First-principles data

[hybrid DFT (HSE06)] 4H-SiC, substitutional gallium impurity at the carbon site, Wyckoff 2b site, 4-fold coordinated by Si, mean neighbour distance 1.88 Å (remark: the host's gap may be too narrow; not checked against measurements): (1+/2+) thermodynamic transition level above the valence band edge = 0.59 eV, (1+/2+) thermodynamic transition level below the conduction band edge = 2.55 eV, (0/1+) thermodynamic transition level above the valence band edge = 1.19 eV, (0/1+) thermodynamic transition level below the conduction band edge = 1.95 eV, (1−/0) thermodynamic transition level above the valence band edge = 1.65 eV, (1−/0) thermodynamic transition level below the conduction band edge = 1.49 eV; vs experiment: SiC (4H, P63mc): defect level above the valence band = 267 meV (single crystal, for Ga, acceptor, cubic and hexagonal sites alike, photoluminescence), defect level above the valence band = 290 meV (for Ga, acceptor, Hall effect)
[ωB97M-V/SMD//B3LYP-D4] the aqueous cleavage of the Si-C bond of Si(OSiH3)(OH)2-CH3 (a cluster model of a low-k organosilicate) by HF, 3 further explicit waters, etchant at 1 mol/L, associative path (remark: this method missed its lab check): gas-phase electronic energy term in the Gibbs free energy barrier ΔG‡ at 25 °C = 111.8 kJ/mol, continuum solvation term of the activation Gibbs energy ΔG‡ at 25 °C = -5.0 kJ/mol, zero-point energy contribution to the Gibbs free energy of activation at 25 °C = 3.1 kJ/mol, thermal enthalpy component of the free energy barrier at 25 °C = -1.0 kJ/mol, entropy term (-TΔS) of the free energy barrier at 25 °C = 53.6 kJ/mol
[r2SCAN + T-matrix and Boltzmann transport] diamond cubic Si (space group Fd-3m), interstitial W, neutral (remark: this method missed its lab check): phonon thermal conductivity at 300 K and a defect density of 1 × 10¹⁷ cm⁻³ = 164 W/m-K, k_L (300 K, defect conc. 1e18 cm⁻³) = 154 W/m-K, lattice thermal conductivity at 300 K for a defect concentration of 1 × 10¹⁹ cm⁻³ = 111 W/m-K, lattice thermal conductivity at 300 K for a defect concentration of 1 × 10²⁰ cm⁻³ = 46.8 W/m-K
[hybrid DFT (HSE06)] beta-Si3N4 (space group P63/m), C on N's site next to interstitial H, in its lowest form at each charge (remark: not checked against measurements): minimum principal component of the elastic dipole tensor for q = 0 (positive = expansive) = 2.7 eV, intermediate eigenvalue of the elastic dipole tensor in charge state 0 (positive for lattice expansion) = 7.7 eV, maximum eigenvalue of the elastic dipole tensor P_ij for q = 0 (positive = expansive) = 10.1 eV
[HSE06 on r2SCAN geometries] amorphous InGaZnO4 with a low mass density of 5.53 g cm⁻³, Zn atom (bonded to 4 O; 3.48 Å from the defect) at an O vacancy holding two H (charge 0; as two H on metals; the missing O was bonded to 2 In, 1 Ga and 1 Zn; nearest metals Ga at 1.7 Å, Zn at 2.1 Å, In at 2.5 Å, In at 2.8 Å and Ga at 2.9 Å) (remark: such values missed their lab check; a learned potential made the glass): zinc-67 quadrupolar coupling C_Q = 24.2 MHz
[DFT (r2SCAN)] amorphous In-Zn oxide (In:Zn = 1:3), O atom (bonded to 1 In and 3 Zn; 3.02 Å from the defect) at an O vacancy holding one H (charge +1; as H on metal; the missing O was bonded to 2 In and 2 Zn; nearest metals In at 2.1 Å, Zn at 2.2 Å, In at 2.5 Å, Zn at 2.7 Å and Zn at 2.7 Å) (remark: not checked against measurements; a learned potential made the glass; without the cell's charged background, about 0.2 eV higher per unit of positive charge; with the core hole its sign may differ): initial-state contribution to the O 1s binding energy shift from the average over O atoms in the defect-free film = 0.19 eV, defect-induced initial-state shift in the O 1s binding energy of the same atom = 0.04 eV
[r2SCAN+rVV10//rev-vdW-DF2] MoOBr adsorbed on the Mo(321) surface (remark: the same calculation in rev-vdW-DF2 missed its lab check on binding energies; some starts fell apart, so it may be short-lived): ΔG_ads (harmonic approximation, 200 °C, 10 Pa) = -5.68 eV, ΔG_ads (harmonic approximation, 300 °C, 10 Pa) = -5.38 eV, ΔG_ads (harmonic approximation, 400 °C, 10 Pa) = -5.09 eV
[ωB97M-V//ωB97X-D3(BJ)] gaseous SnCl2(NSi2H6), name: dichloro(disilylamido)tin (remark: not checked against measurements): adiabatic ionization energy (AIE) = 7.91 eV